{"compound": "hcp Ru(10-10) with a F coverage of 7.6 atoms/nm², randomly deposited and annealed", "system": "mean of 2 samples, cut with its top layer 0.78 Å above the next, 92 Å² surface cell", "method": "r2SCAN + Boltzmann transport", "remark": "this method missed its lab check", "diffusivity of surface scattering, 1 - p (0 if perfectly specular)": 0.809, "surface-scattering contribution to the resistivity–thickness product per surface, thick-film limit, averaged over current directions [μΩ cm nm]": 5.47, "surface-scattering contribution to the resistivity–thickness product per surface, thick-film limit, current along [1-210] [μΩ cm nm]": 7.27, "surface-scattering contribution to the resistivity–thickness product per surface, thick-film limit, current along [0001] [μΩ cm nm]": 3.68}
{"compound": "isolated Ir adatom on Ir(111) with 0.25 ML of In substituted into the surface layer", "method": "RPBE", "remark": "not checked against measurements; the added element's arrangement is assumed", "adatom migration barrier for hopping in the most favorable direction [eV]": 0.906, "Ea for exchange with a surface atom [eV]": 1.053}
{"compound": "OSG network (SiCOH) of composition Si27C18O45H54 with 1.5 silicon atoms per CH3 group", "system": "reaction Si-O + HBr → Si-Br + H-O of one molecule with one Si-O bond, in the cleavage product of one 1.63 Å bond selected for a low saddle-point energy, between the attacked Si (bonded to 3 O, 1 C) and the leaving O (bonded to 2 Si, bond angle 140°)", "method": "r2SCAN+rVV10", "remark": "the glass is a bond-switching model", "distance between the attacked Si and the leaving O [Å]": 4.08, "Si–Br distance (attacked atom to the molecule's Br) [Å]": 2.22, "Br(molecule)–H(transferred) distance [Å]": 2.98, "internuclear distance r from the migrating H to the leaving-group O [Å]": 0.97}
{"compound": "anatase TiO2 co-doped with 1 Zn substituting for Ti and 2 interstitial H per 8 formula units", "system": "lowest-energy configuration found, zero stress, space group P1, axes of the ideal anatase cell with a ≤ b", "method": "DFT-PBEsol", "remark": "the same calculation in PBEsol on the r2SCAN+rVV10 structure missed its lab check", "aa component of the electronic dielectric tensor": 6.50, "ion-clamped dielectric constant along b": 6.50, "high-frequency dielectric constant along c": 5.62}